Computed values

According to r²SCAN+rVV10, cation-codoped polar orthorhombic Hf0.5Zr0.5O2 containing La (6.25% of cation sites) and P (6.25% of cation sites) (zero stress, one Hf14Zr14La2P2O64 special quasirandom structure (SQS)) (remark: not checked against measurements; the polar phase is strongly distorted; a more distorted form of the stress-free polar phase is lower) has a mean optical dielectric constant of 4.72.
At the rev-vdW-DF2//r²SCAN+rVV10 level, the ligand transfer O* + SF4 → O-SF3* + F*, which hands F to a top Co atom (originally bonded to 5 O) on clean CoO(100) surface (1.42 nm² surface cell) (remark: not checked against measurements; a higher saddle may lie on the way; a surface atom is also pulled from its site) shows an energy barrier from the adsorbed state of 1.15 eV.
According to r²SCAN, Sn on Y's site in cubic Y2O3 (Ia-3) (on the 8a site with 6 O neighbours at a mean 2.28 Å) has a N_unpaired (q = +1) of 0.0, a N_unpaired (q = -1) of 0.0, a N_unpaired (q = -2) of 1, a N_unpaired (q = -3) of 0.0 and a Sn site-projected magnetic moment inside the PAW augmentation sphere, defect charge -2 of 0.23 μ_B.
According to PBEsol at r²SCAN's lattice, B on Si's site next to interstitial Na in α-quartz SiO2 (P3221) (charge 0, C1 symmetry, local vibrational mode: the 2nd highest of 3, in a phonon gap) (remark: its lab check passed, but had no case like this) has a harmonic vibrational frequency of 943 cm-1.
According to LAK ΔSCF on r²SCAN geometries, an O atom (of a hydroxyl; neighbours Ga at 1.93 Å (which has 4 O), In at 2.28 Å (6 O); H at 1.010 Å; 1.01 Å from the defect) at interstitial H (charge +1; as a hydroxyl; nearest metals Ga at 2.4 Å, In at 2.7 Å, Ga at 2.8 Å, In at 2.8 Å and In at 2.8 Å) in amorphous multicomponent oxide with In, Ga and Zn cations in a mole ratio of 4:2:3 (remark: a learned potential made the glass; without the cell's charged background, about 0.2 eV higher per unit of positive charge) has an oxygen 1s core-level binding energy minus its mean value in the film without defects of 1.66 eV.
At the B2GP-PLYP-D3(BJ)//ωB97X-D3(BJ) level, the gas-phase dissociation dmamp → (CH3)2NCH2C(CH3)2 + O (parent molecule: 1-dimethylamino-2-methyl-2-propoxyl radical) (remark: not checked against measurements) shows a BDE(0 K) of 3.72 eV.
At the RPBE//rev-vdW-DF2 level, CH2NC(CH3)NC* → CHNC(CH3)NC* + H* on Co(0001) (remark: not checked against measurements) shows a ΔE_rxn (species adsorbed separately) of -0.25 eV.
At the CCSD(T)//ωB97X-D3(BJ) level, the gas-phase dissociative ionization e⁻ + VOCl → VCl⁺ + O + 2 e⁻ (remark: not checked against measurements; some of this molecule's thresholds have a large triples correction) shows a thermodynamic threshold (T = 0 K) of 14.15 eV.
According to r²SCAN + Boltzmann transport, Ga (Cmcm, orthorhombic) (remark: the lattice has imaginary phonons at 295 K in one or more functionals) has a ρ_ph along the a axis at 295 K of 12.0 μΩ cm, a phonon-limited electrical resistivity along b at 295 K of 10.1 μΩ cm, a ρ_c(295 K), phonon-limited of 7.83 μΩ cm and a direction-averaged phonon-limited resistivity at 295 K of 9.68 μΩ cm.
According to RPBE//rev-vdW-DF2, Co(Me-amd) adsorbed on Co/Si-terminated CoSi(100) (Me-amd: N,N'-dimethylacetamidinate) (remark: the same calculation in rev-vdW-DF2 missed its lab check) has an E_f (vs. Co(s), CH4(g), NH3(g), H2(g)) of 5.14 eV.
At the optB88-vdW//rev-vdW-DF2 level, SiCl2F adsorbed on Ni/Si-terminated NiSi(010) (axes b < a < c) (remark: the same calculation in rev-vdW-DF2 missed its lab check) shows a formation energy relative to HF(g), SiH4(g), HCl(g) and H2(g) of -3.95 eV.
At the optB88-vdW//rev-vdW-DF2 level, SiCl2SiCl3 on Si-terminated C54-TiSi2(111) (remark: the same calculation in rev-vdW-DF2 missed its lab check) shows a formation energy w.r.t. HCl(g) + SiH4(g) + H2(g) of -5.35 eV.